Calculated properties

## (110) polar orthorhombic zirconia surface, 10.9 Å slab
DFT-LDA results
ionization potential (IP): 6.07 eV

## A15 V3Ni, Bi_V center, substitution level 1/24
DFT (PBEsol) results
mean density of states in a window of roughly ±0.4 eV centred on EF: 1.248 states/eV per atom

## NiSiP2 (P3m1), Ga_Si center, substitution level 1/9
r2SCAN meta-GGA results
substitution energy E_sub: -0.06 eV

## YIrSn (Pnma)
HSE12s results
calculated energy gap: 0.00 eV

## CaSb2O4 (C2/m)
HISS results
calculated lowest direct bandgap: 4.470 eV
hole effective mass (harmonic mean over directions): 1.245 m_0

## WRu5Si4 (P4/mmm)
WC results
remark: doubtful
mean density of states in a window of roughly ±0.4 eV centred on EF: 0.296 states/eV per atom

## bismuth diselenide (C2/m), isolated sheet, N = 2 layers
rVV10 results
electron affinity: 4.21 eV

## (001) TiNiP surface (Pnma), 13.7 Å slab
r2SCAN meta-GGA results
vacuum work function: 3.80 eV

## CSi7 (C2/m), (100) surface, 11.2 Å film
HSE06 hybrid DFT results
mean density of states in a window of roughly ±0.2 eV centred on EF: 0.262 states/eV per atom

## Sr2PdZn5 (P21/m)
optB88-vdW results
mean density of states in a window of roughly ±0.4 eV centred on EF: 0.480 states/eV per atom

## BeHg3Zn2Te6 (Cm)
r2SCAN meta-GGA results
cell length a: 16.37 angstrom
unit-cell parameter b: 4.398 angstrom
lattice parameter c: 10.66 angstrom

## (100) BeZn4Se3Te2 surface (Imm2), 4.0 Å slab
r2SCAN meta-GGA results
electron affinity: 3.04 eV